Computed values

compound & system & method & remark & result \\
\hline
amorphous Al$_{2}$O$_{3}$ with 7.2 OH/nm² & reaction C4H11O3Si* + H2 → Si(nBu)(OH)3 + H* at a full inhibitor layer of butyltrihydroxysilane (bound by Si(nBu)(OH)3 + OH* → SiC4H11O3* + H2O; 3.6 per nm²), lateral cell area 1.11 nm², under 10 Pa of gas & transition-state theory on HSE06-D3(BJ)//r²SCAN+rVV10 & r2SCAN+rVV10 missed its lab check on layers' densities and losses; one patch of a glass that a learned potential made; the slab has a lower form & k$_{B}$ T² d ln k/dT for the reaction from the adsorbed state at 250 °C 2.15 eV; log10 of the first-order rate constant for reaction of the adsorbed species, in s⁻¹, at 250 °C -11.8; log k$_{b}$ (base 10, backward reaction, s⁻¹) at 250 °C 7.3; E$_{A}$ (Arrhenius) for volatile product desorption at 250 °C 1.20 eV; log10 of the desorption rate constant of the gaseous product in s⁻¹ at 250 °C 8.9; log10 of the probability of reaction per gas-surface collision at 250 °C -24.7 \\
amorphous HfO$_{2}$ with 6.7 OH/nm² & reaction O-H* + HfCl4 → O-HfCl3* + HCl at a full inhibitor layer of pinacolborane (bound by HBpin + H* → BC6H12O2* + H2; 3.3 per nm²), less one molecule per cell,, lateral cell area 1.19 nm², under 10 Pa of gas & transition-state theory on optB88-vdW//r²SCAN+rVV10 & not checked against measurements; one patch of a glass that a learned potential made; the rate leaves out the wait in a deeper state, so may be far too fast; with estimated vibrations & E$_{A}$ (Arrhenius) for volatile product desorption at 250 °C 0.26 eV; log10 of the desorption rate constant of the gaseous product in s⁻¹ at 250 °C 11.7 \\
clean Co(0001) & reaction MoCl5 → MoCl4* + Cl* at a full inhibitor layer of butylphosphonic acid (bound by BuPO3H2 → PC4H10O3* + ½ H2; 5.4 per nm²), lateral cell area 1.47 nm², under 10 Pa of gas & transition-state theory on rev-vdW-DF2//r²SCAN+rVV10 & not checked against measurements; a surface atom is drawn up, over an unknown barrier; an upper limit; from a constrained structure, not a true saddle; the adsorbed precursor is ionized, so this holds only at about one per cell; the true top may be higher; with estimated vibrations & k$_{B}$ T² d ln k/dT for the reaction from the adsorbed state at 400 °C 4.58 eV; log10 of the first-order rate constant for reaction of the adsorbed species, in s⁻¹, at 400 °C -22.2 \\
bare TiN(100) & reaction [C2H5S]* + Mo(CO)6 → [C2H5S]Mo(CO)5* + CO at a full inhibitor layer of ethanethiol (bound by EtSH → C2H5S* + ½ H2; 5.0 per nm²), 1.78 nm² cell & optB88-vdW//r²SCAN+rVV10 & not checked against measurements; an unconfirmed saddle; its electronic state is in doubt; other bonds change too & barrier height measured from the adsorbed state 1.55 eV \\
a-Si$_{3}$N$_{4}$ with 4.3 NH$_{2}$/nm² and 4.3 NH/nm² & reaction [C9H21NO3Si]H* + HfCl4 → [C9H21NO3Si]HfCl3* + HCl at a full inhibitor layer of (3-aminopropyl)triethoxysilane (bound by APTES → SiC9H22NO3* + H*; 1.7 per nm²), 1.16 nm² of surface per supercell & HSE06-D3(BJ)//r²SCAN+rVV10 & not checked against measurements; its edge-sharing tetrahedra may be unusually reactive; one patch of a glass that a learned potential made; the reference layer relaxed to a lower form; the slab has a lower form & reaction energy from the separated reactants to the separated products -0.18 eV \\
clean Ru(0001) & reaction SiH2(NEt2)2 → C8H21N2Si* + H* (by C-H scission; SiH2(NEt2)2 = bis(diethylamino)silane) at a full inhibitor layer of butanethiol (bound by BuSH → C4H9S* + ½ H2; 5.7 per nm²), less one molecule per cell,, 1.57 nm² of surface per supercell & optB88-vdW//r²SCAN+rVV10 & not checked against measurements & energy of the adsorbed products relative to the separated reactants 0.06 eV \\
4H-SiC(0001), with one OH on each top Si atom & reaction O-H* + Hf(OtBu)4 → O-Hf(OtBu)3* + tBuOH (Hf(OtBu)4 = tetrakis(tert-butoxo)hafnium), 1.80 nm² cell, gas at 10 Pa & transition-state theory on r²SCAN+rVV10 & this method missed its lab check on sticking probabilities; on the hexagonally stacked one of this polytype's two terraces & log10(r$_{net}$ / s⁻¹) per site at 150 °C, competing reactions neglected -2.6; log10(r$_{net}$ / s⁻¹) per site at 250 °C, competing reactions neglected -3.5; log10(r$_{net}$ / s⁻¹) per site at 350 °C, competing reactions neglected -4.1; log10(r$_{net}$ / s⁻¹) per site at 450 °C, competing reactions neglected -4.5 \\
bare Mo(110) & tricarbonyl(cycloheptatriene)molybdenum adsorbed on a full inhibitor layer of acetic acid (bound by AcOH → C2H3O* + O* + ½ H2; 3.9 per nm²), less one molecule per cell,, 1.54 nm² cell, gas at 10 Pa & transition-state theory on optB88-vdW//r²SCAN+rVV10 & not checked against measurements; with estimated vibrations & log10 of the equilibrium fractional coverage of the molecular (non-dissociated) precursor state at 250 °C, ignoring its reactions -2.0 \\